Calculated properties

crystal	case	theory	remark	trap energy E_T − E_V for the +1/-1 transition, with respect to the Si₀.₂₅Ge₀.₇₅ valence band [eV]	thermodynamic transition level (+1/-1), energy below the conduction band edge of Si₀.₂₅Ge₀.₇₅ [eV]	(+1/-1) charge transition level above the VBM of amorphous SiO₂ [eV]	thermodynamic transition level (+1/-1), energy below the conduction band minimum of amorphous SiO₂ [eV]
interstitial H near the interface of SiO2 on relaxed Si0.25Ge0.75(001)	0.4 Å into the Si0.25Ge0.75 from interface 1, bonded to 2 Si at charge +1, bonded to 1 Si at charge -1	HSE06 hybrid DFT	one site in one model; its rebonding leaves an atom further out short of a bond; this method missed its lab check	0.49	0.34	4.85	2.63